Simulation summary

According to DFT (PBEsol), D0a TaNi3 has a density of states within about 0.2 eV of the Fermi energy of 0.634 states/eV per atom. According to RPBE, PbHfH6 [C2/m] (same cell size and shape as CaHfH6) has a density of states within about 0.2 eV of the Fermi energy of 0.080 states/eV per atom. At the DFT (PBEsol) level, CoPtB [Ima2] shows a density of states within about 0.2 eV of the Fermi energy of 0.892 states/eV per atom. According to SCAN, PbSi3C2Ge2 [P3m1] (same cell size and shape as SnSi3C2Ge2) has a density of states within about 0.2 eV of the Fermi energy of 0.204 states/eV per atom. According to DFT-LDA, a two-dimensional crystal of Ti2SSe3 (uniaxially strained in-plane by +1.5%, normal to a shortest lattice vector, remaining dimensions unchanged) (remark: doubtful) has a density of states within about 0.2 eV of the Fermi energy of 0.236 states/eV per atom. According to DFT (PBE), Hf2NbO6 [P-3m1] (biaxially strained by +3% in the (0001) plane) (remark: doubtful: the average over energy may be far from the value at the Fermi level itself, and can even change the other way) has a density of states within about 0.2 eV of the Fermi energy of 0.726 states/eV per atom. At the PBE+D4 level, Na2AgSbO4 [P-6m2] shows a density of states within about 0.2 eV of the Fermi energy of 0.232 states/eV per atom. At the DFT (PBE) level, TiVGe4 [F222] (uniaxial strain ε = -0.8% along [100]) shows a density of states within about 0.2 eV of the Fermi energy of 0.456 states/eV per atom, a strain energy per atom of 0.596 meV atom⁻¹ and a tension-positive uniaxial stress of -1.441 GPa. According to DFT (PBEsol), GeSi7 [R3] (-1% biaxial strain in the (0001) plane) (remark: doubtful) has a density of states within about 0.2 eV of the Fermi energy of 0.125 states/eV per atom. According to RPBE, hcp wolfram has a density of states within about 0.2 eV of the Fermi energy of 1.003 states/eV per atom. At the r2SCAN meta-GGA level, HfOsSi [P-62m] (remark: doubtful: the average over energy may be far from the value at the Fermi level itself, and can even change the other way) shows a density of states within about 0.2 eV of the Fermi energy of 0.406 states/eV per atom. According to rSCAN, a two-dimensional crystal of YCI has a density of states within about 0.2 eV of the Fermi energy of 0.314 states/eV per atom. According to DFT (PBE), LiNbSO [Pmm2] (uniaxial strain ε = -2.4% along [100]) has a density of states within about 0.2 eV of the Fermi energy of 0.295 states/eV per atom, an average Fermi velocity of 2.737 10⁵ m/s, a strain energy per atom of 3.891 meV atom⁻¹ and a tension-positive uniaxial stress of -3.319 GPa. At the AM05 level, SrCaCu2O4 [P4/mmm] (-3% (110) biaxial strain, out-of-plane dimension fixed) shows a density of states within about 0.2 eV of the Fermi energy of 0.178 states/eV per atom, a strain energy per atom of 21.34 meV atom⁻¹ and an average in-plane stress (σxx + σyy)/2 (tensile > 0) of -9.893 GPa. At the DFT-LDA level, a sheet of Ti2Sn2ReSe10 shows a density of states within about 0.2 eV of the Fermi energy of 0.564 states/eV per atom and a largest local magnetic moment (spin contribution) of 0.000 Bohr magnetons. According to optB88-vdW, tetratantalum hafnium pentacarbide [C2/m] (strained +3% in shear between [010] and [001]) has a density of states within about 0.2 eV of the Fermi energy of 0.278 states/eV per atom. At the DFT (PBE) level, NbAl [P4/mmm] shows a density of states within about 0.2 eV of the Fermi energy of 0.552 states/eV per atom, an average Fermi velocity of 5.137 10⁵ m/s, a C11 of 301.7 GPa, a C12 of 39.76 GPa, a C13 of 105.0 GPa and a C33 of 209.5 GPa. According to DFT-LDA, NiAs-type molybdenum mononitride has a density of states within about 0.2 eV of the Fermi energy of 0.782 states/eV per atom and an average Fermi velocity of 3.728 10⁵ m/s. At the DFT (PBEsol) level, Ru5Rh [C2/m] (biaxially strained by +2.4% in the (001) plane) shows a density of states within about 0.2 eV of the Fermi energy of 1.095 states/eV per atom, a strain energy per atom of 32.57 meV atom⁻¹ and an average in-plane stress (σxx + σyy)/2 (tensile > 0) of 15.89 GPa. According to LDA (VWN), a sheet of VSe2 (on the lattice of VS2) (remark: doubtful) has a density of states within about 0.2 eV of the Fermi energy of 0.691 states/eV per atom and a degree of spin polarisation around EF of 4.36 %. According to DFT (PBEsol), Pt3Cu2Hg3 [P4mm] (biaxially strained by +0.5% in the (001) plane) has a density of states within about 0.2 eV of the Fermi energy of 0.350 states/eV per atom, a strain energy per atom of 0.145 meV atom⁻¹ and an average in-plane stress (σxx + σyy)/2 (tensile > 0) of 0.551 GPa. At the rev-vdW-DF2 level, HfSi4CGe4 [R3m] (at 5 gigapascals) shows a density of states within about 0.2 eV of the Fermi energy of 0.503 states/eV per atom. At the DFT (PBEsol) level, SrInVO4 [I4mm] (on the lattice of SrInCrO4) shows a density of states within about 0.2 eV of the Fermi energy of 0.381 states/eV per atom. At the RPBE level, ScNi5 [P6/mmm] (uniaxial strain ε = -1.6% along [0001]) shows a density of states within about 0.2 eV of the Fermi energy of 0.966 states/eV per atom, a degree of spin polarisation around EF of -38.12 %, a largest local magnetic moment (spin contribution) of 0.411 Bohr magnetons, a strain energy per atom of 3.046 meV atom⁻¹ and a tension-positive uniaxial stress of -4.215 GPa.